Calculated properties

Formula  Space group  System  Method  Remark  Result
HfCo3Al2  P4/mmm  -  HSE06  -  D(E) averaged from about 0.2 eV below to about 0.2 eV above E_F 0.295 states/eV per atom
Si2 Y2 Zn1  No. 71  -  r²SCAN  -  V/N 20.3 Å^3/atom
Ir2 Pt1  No. 71  -  r²SCAN  -  wavenumber of the lowest-lying optical phonon at the Brillouin zone centre (negative if imaginary) 108.1 cm-1; electron-phonon coupling parameter 0.484; electron mean free path at 300 K 5.567 nm
Hg3 Se4 Zn1  No. 38  -  HSE06  -  V/N 27.7 Å^3/atom
Ag1 Cu1  No. 194  -  PET-OMat-S (machine-learned potential)  -  wavenumber of the lowest-lying optical phonon at the Brillouin zone centre (negative if imaginary) 85.17 cm-1
TaNO  I41md  -  HSE06  doubtful: it includes the strain energy of another functional's geometry  formation energy -2.00 eV per atom
Ag1 Cd1 Cs1 Te2  No. 119  -  BLYP  -  reciprocal of the direction-averaged inverse hole effective mass 0.424 m_0
Ag8 Al1  No. 139  (110) in-plane biaxial strain of -1.5%  r²SCAN  -  V/N 16.9 Å^3/atom
Ba2CoIr3As4  C222  -  PBEsol+SOC  -  computed bandgap 0.00 eV
In2B2P3Sb  R3m  -  PET-MAD-S 1.6 (machine-learned potential)  -  bulk modulus B 82 GPa
Ba1 Ca1 Ge2 Zn2  No. 164  -  rSCAN  doubtful: it includes the strain energy of another functional's geometry  formation energy -0.59 eV per atom
SnMoS4  Amm2  -  HSE06+D3(BJ)  -  computed bandgap 0.00 eV
As1 Cu1 Na2 S4  No. 121  -  MACE-MPA-0 (machine-learned potential)  doubtful: the cell is unstable against strain in DFT  G_Hill 7.02 GPa; isotropic Young's modulus in the Voigt–Reuss–Hill (VRH) scheme 19.74 GPa; second-order elastic constant C11 42.05 GPa; second-order elastic constant C12 30.23 GPa; second-order elastic constant C13 27.59 GPa; second-order elastic constant C33 60.48 GPa
Ag3 Al1 Sr2  No. 8  -  GGA-PBEsol  -  longitudinal wave velocity of the polycrystalline aggregate 3.513 km/s; transverse acoustic velocity v_T in polycrystalline form 1.769 km/s; Debye temperature Θ_D from the average sound velocity 203.7 K
BeCu2GeTe4  I-42m  -  r2SCAN+SOC  -  D(E) averaged from about 0.4 eV below to about 0.4 eV above E_F 0.182 states/eV per atom
Al3 Ga2 Ru1 Sc3  No. 189  -  r²SCAN  -  V/N 17.6 Å^3/atom